β-Ge3N4 [P63/m], Fe substituting for Ge, 1 in 18 | MS0 | total spin magnetic moment of the cell 2 μ_B | maximum spin magnetic moment on a single atom 1.478 μ_B
Al$_2$MgO$_4$ [I4$_1$/amd, #141], palladium-on-magnesium substitution (Pd$_\text{Mg}$), sublattice concentration 1/4 | HSE06 | total spin magnetic moment of the cell 2 μ_B | maximum spin magnetic moment on a single atom 1.313 μ_B